- α-cristobalite SiO2(101) with 4.9 single silanols per nm², etch step (*O)3SiF + HF(g) + NH3(g) → (*O)2SiF2 + *OH + NH3(g) (HF breaking the Si-O back bond, with NH3 as the proton's relay), 1.63 nm² cell: transition-state theory on r²SCAN+rVV10 (remark: this method missed its lab check on barriers; the products lie above the transition state) log10 of the rate coefficient in s⁻¹ for crossing the activation barrier from the adsorbed state, 25 °C -5.9, log10 of the rate coefficient in s⁻¹ for crossing the activation barrier from the adsorbed state, 250 °C 2.1, log10 of the rate coefficient in s⁻¹ for crossing the activation barrier from the adsorbed state, 600 °C 6.3